F₆K₃La (C2/m), Ti on the La site (Ti(La)), 1 in 4 by HSE06 -> computed max. energy gap near E_F 4.795 eV, computed energy separation between the highest filled and lowest empty states 3.248 eV, total spin moment per cell 1 Bohr magnetons, max. atomic spin moment m_s 0.774 Bohr magnetons
Pd8Au2Te (C2/m), (100) surface, 20.6 Å film by PBEsol -> average DOS within approximately ±0.2 eV of the Fermi level 0.849 states/eV per atom
B₂CIr₂La (I4/mmm), (100) facet, 5.8 Å film by HSE06 (remark: doubtful) -> work function φ 4.11 eV
ordered Cs₀.₅K₀.₅AlTe₂ (C2) by r2SCAN (remark: doubtful: the cell and its end members may not have kept one structure) -> mixing enthalpy with respect to C2/c CsAlTe₂ and C2/c KAlTe₂ 13.89 meV atom⁻¹
MgPbSe₃Sn (P3m1), (112̄0) facet, 10.3 Å film by LDA -> E_vac − E_VBM 4.82 eV
lacunar spinel GaS₈Ti₄, (001) facet, 4.9 Å film by LDA -> average DOS within approximately ±0.2 eV of the Fermi level 0.873 states/eV per atom
GeO₄Ti (I4̄m2), (100) facet, 3.7 Å film by HSE06 -> average nearest-neighbor distance 1.813 Å, z_max − z_min of the slab's atomic positions 2.901 Å, separation of the closest pair of atoms 1.778 Å
V5Rh4Pd (P4/mmm), Ti substituting for V (site 1 of 3), 20% Ti by OFR2 -> average DOS within approximately ±0.4 eV of the Fermi level 1.103 states/eV per atom
Pd2SeS3 (P21) by r2SCAN+rVV10 -> average DOS within approximately ±0.4 eV of the Fermi level 0.188 states/eV per atom
NbMnFeAl (F-43m) by MS1 -> average DOS within approximately ±0.4 eV of the Fermi level 0.822 states/eV per atom, spin polarisation near the Fermi level -82.03 %, max. atomic spin moment m_s 0.951 Bohr magnetons
GePdTi (P31m), Cr on the Ti site (Cr(Ti)), 1 in 9 by MACE-MPA-0 (machine-learned potential) -> energy of substitution 1.48 eV
ordered ScTe₀.₅S₀.₅ (P6₃/mmc), neutral vacant Sc site (Va(Sc)), 32-atom cell, from the pure elements by PBEsol -> formation enthalpy 1.96 eV
Ba2NiGe (R3m) by rev-vdW-DF2 -> average DOS within approximately ±0.2 eV of the Fermi level 0.797 states/eV per atom, Fermi-surface average of v_F 2.614 10⁵ m/s
B19 AuTi, (100) facet, 9.2 Å film by HSE06 (remark: doubtful: it includes the strain energy of another functional's geometry) -> specific surface energy 1.63 J/m²
La2Ni4GaSi3 (P-4m2) by OFR2 -> average DOS within approximately ±0.4 eV of the Fermi level 0.695 states/eV per atom
AgAl₃Y₂Zn₄ (P4̄m2) by optB88-vdW (remark: doubtful) -> average DOS within approximately ±0.4 eV of the Fermi level 0.397 states/eV per atom
ordered TaWS₀.₅Se₃.₅ (P3m1), neutral vacant W site (Va(W)) (next to 6 Se), 48-atom cell by optB88-vdW -> average DOS within approximately ±0.4 eV of the Fermi level 0.512 states/eV per atom
chalcopyrite CuInS2 (I-42d, #122), Cu-site B, 1 in 8 by r2SCAN -> computed energy separation between the highest filled and lowest empty states 0.000 eV
MoTaTiW (F4̄3m), Mn on the Mo site (Mn(Mo)), 1 in 8 by r2SCAN -> unit-cell edge length a 6.367 Å, average bond length at the dopant site (8 nearest neighbors) 2.711 Å, atomic volume change ΔΩ/Ω_0 -0.917 %
Cs₂F₄OTe (Cmcm), Sb on the Te site (Sb(Te)), 1 in 4 by HLE17 -> total spin moment per cell 1 Bohr magnetons, max. atomic spin moment m_s 0.302 Bohr magnetons
Ti4W4C5 (R3m) by PBEsol -> average DOS within approximately ±0.4 eV of the Fermi level 0.457 states/eV per atom
Pd₂TiZn₃ (P4mm), (110) facet, 4.5 Å film by LDA (remark: doubtful: it includes the strain energy of another functional's geometry) -> specific surface energy 1.78 J/m²
GaO₃V (Cmcm), (010) facet, 18.1 Å film by r2SCAN (remark: not the ground state; doubtful: the cells may be in different spin or electronic states, so their differences needn't come from the stated change) -> computed band gap E_g 0.36 eV
Fe₂MnNZn (P4/mmm) by HSE06 -> computed band gap E_g 0.00 eV
IrMnRhTa (I4̄m2), neutral Ir-on-Mn antisite (Ir(Mn)), 32-atom cell, from the pure elements by r2SCAN (remark: doubtful: it relaxed to a cell whose proportions differ from the given one's by over 8%) -> formation enthalpy 0.30 eV
GeInN₂Zr₄ (P6̄m2) by r2SCAN+SOC (remark: doubtful: it includes the strain energy of another functional's geometry) -> enthalpy of formation -1.26 eV atom⁻¹
CrTiSiN (R3m) by HISS -> computed band gap E_g 0.00 eV
Al₈CuPt₂Rh (P422) by PBEsol+DMFT -> largest local d moment surviving at long times in the paramagnet 0.033 Bohr magnetons, maximum equal-time d-shell moment 1.087 Bohr magnetons
IrSiY (Pnma), (010) facet, 6.3 Å film by r2SCAN -> average nearest-neighbor distance 2.552 Å, z_max − z_min of the slab's atomic positions 4.533 Å, separation of the closest pair of atoms 2.354 Å
CaSc2Zn9 (C2/m), (100) surface, 12.8 Å film by SG4 -> average DOS within approximately ±0.2 eV of the Fermi level 0.624 states/eV per atom
ordered Hf₀.₇₅Zr₀.₂₅C (P4/mmm), (110) facet, 9.2 Å film by HSE06 -> average DOS within approximately ±0.2 eV of the Fermi level 0.099 states/eV per atom
CHf₄N₆Ti₃ (R3m), S on the N site (S(N)) (site 2 of 6), 5.56% S by LDA -> average DOS within approximately ±0.4 eV of the Fermi level 0.350 states/eV per atom